Compound  Space group  Method  Result
AgLa₂S₄  P2₁/c, No. 14  r²SCAN  EFG tensor eigenvalue Vzz for Ag 15.3 ×10²¹ V/m²; asymmetry parameter η of the Ag EFG tensor 0.24
Bi₂RuY₆  P-62m, No. 189  r2SCAN+rVV10  density of states at the Fermi energy 0.60 per eV per atom
F₆FeHg  P-1, No. 2  r2SCAN+U  magnitude of ms(Fe) with SOC 3.32 μB
I₇NpRb₄  C2/m, No. 12  r2SCAN+U  average Bader volume of Rb 31.6 Å^3; average Bader volume of Np 23.3 Å^3; average Bader volume of I 59.2 Å^3
AsAu₅Ca₆  Immm, No. 71  r²SCAN  bandwidth of hyperbolic dispersion 0.00 eV; mean imaginary dielectric constant ε₂ due to interband transitions at wavelengths of 800 to 2500 nm 26
AlF₆GaZn  P312, No. 149  HSE  calculated energy band gap 5.54 eV
Ag₄AsS₈Y₃  R-3m, No. 166  r²SCAN  per-atom electron population of the occupied Ag(4d) states 9.9; VBM-referenced center of mass of the occupied Ag 4d partial DOS -2.97 eV; per-atom electron population of the occupied Y(4d) states 1.8; per-atom electron population of the occupied As(4s) states 1.9; VBM-referenced center of mass of the occupied As 4s partial DOS -10.18 eV; per-atom electron population of the occupied As(4p) states 2.5
Au₂Cu₅Pd₂  C2/m, No. 12  r²SCAN  lightness in the CIE L*a*b* color space 83; CIELAB a* 1; CIELAB b* 5; CIE 1976 a,b chroma 5
AlGa₃Sc₆  P2₁/m, No. 11  r²SCAN  Bader partial charge averaged over Sc sites 1.24 e; Bader partial charge averaged over Ga sites -1.82 e; Bader partial charge averaged over Al sites -1.99 e
Au₂Br₃ClRb₆  C2/m, No. 12  HSE  calculated Eg (direct) 3.91 eV; calculated electronic band gap Eg with SOC included 3.71 eV; calculated direct band gap with SOC 3.85 eV
Al₂Cl₈Ti  P2₁/c, No. 14  r2SCAN+U+rVV10  electron density-of-states effective mass 17 m_e; conduction band effective density of states Nc at 300 K 1.7e+21 cm⁻³; energy difference from the first conduction band to the next with the same spin 0.00 eV; density of states effective mass of holes 22 m_e; Nv at 300 K 2.5e+21 cm⁻³; splitting between the top valence band and the next same-spin band 0.00 eV
CaMg30NiO32  P4/mmm  r2SCAN+U  energy above the convex hull 17 meV per atom; ρ 3.68 g/cm^3